DFT results

Q: What does GW (G0W0 from LDA) give for indium phosphide (InP) (uniaxial strain ∥ [110]: -0.75%)?
A: The calculated band gap E_g is 1.15 eV.
As measured, unstrained InP (zincblende, F-43m) has a band gap of 1.34 eV (300 K).

Q: What does PBE0@PBE give for GaIn₃O₆ in R3?
A: The calculated band gap E_g is 3.64 eV.

Task: estimate the DFT-r2SCAN result for a two-dimensional crystal of CuO₂Sn (biaxial in-plane strain ε = +2.4%).
Answer: frequency of the lowest Γ-point optical mode (negative values denote imaginary frequencies) 150.0 1/cm

Task: estimate the SevenNet-0 (machine-learned potential) result for TiCd2 in P63/mmc.
Answer: E_form 0.15 eV per atom

Q: What does DFT-r2SCAN give for Sr₂Te₆TiV in P3̄m1?
A: The calculated band gap E_g is 0.00 eV.

Task: estimate the DFT (LDA) result for OSSn in P2₁3 (uniaxial strain ∥ [110]: +2%).
Answer: atomic volume 15.4 Å3/atom

Q: What does MACE-MPA-0 (machine-learned potential) give for Si₈Ta₃Ti in C222 (+2.4% [010] uniaxial strain, lateral dimensions fixed)?
A: The energy relative to the unstrained structure is 10.42 meV atom⁻¹ and the stress along the uniaxial loading direction (positive for tension) is 9.255 GPa.

Q: What does DFT-r2SCAN give for Al₂O₆SrTi in R32?
A: The atomic volume is 10.1 Å3/atom.

Task: estimate the MS2 result for cubic BaMoO₃.
Answer: atomic volume 13.1 Å3/atom

Q: What does PET-MAD-S 1.6 (machine-learned potential) give for InN₂Sc in R3̄m (uniaxial strain ∥ [11̄00]: +3%)?
A: The energy relative to the unstrained structure is 10.25 meV atom⁻¹ and the stress along the uniaxial loading direction (positive for tension) is 8.938 GPa.

Task: estimate the DFT-PBEsol result for C₇Si₅ in C2.
Answer: bulk elastic modulus 222 GPa

Task: estimate the GFN1-xTB (tight binding) result for Pb₄SSeTe₂ in Pmm2 (+1.6% biaxial strain parallel to (010)).
Answer: energy relative to the unstrained structure 9.358 meV atom⁻¹ and avg. in-plane stress (+ = tension) 3.156 GPa

Task: estimate the MACE-MPA-0+D3(BJ) (machine-learned potential) result for GeO₈SiZr₂ in I4̄ (uniaxial strain ∥ [110]: -2.4%).
Answer: energy relative to the unstrained structure 5.294 meV atom⁻¹ and stress along the uniaxial loading direction (positive for tension) -6.795 GPa

Q: What does DFT-PBE give for tin dioxide (SnO₂) in P3₂21?
A: The length of lattice vector a is 5.466 Å, the cell length c is 6.381 Å, the theoretical density is 4.547 g/cm³ and the mean NN distance is 1.971 Å.
In experiments on SnO2 (cassiterite, P42/mnm), the density is 6.95 g/cm³ (single crystal).

Task: estimate the DFT-PBEsol result for Ga₃In₂N₅ in R3m (+1% biaxial strain parallel to (0001)).
Answer: lattice strain perpendicular to the (0001) planes -0.513 %

Q: What does MACE-MPA-0 (machine-learned potential) give for Pb₆Se₇Sn in I4/mmm?
A: The G_VRH is 21.51 GPa, the Young's modulus (Voigt–Reuss–Hill average) is 55.48 GPa, the stiffness matrix element C11 is 71.34 GPa, the stiffness matrix element C12 is 43.80 GPa, the stiffness matrix element C13 is 16.54 GPa and the stiffness matrix element C33 is 99.02 GPa.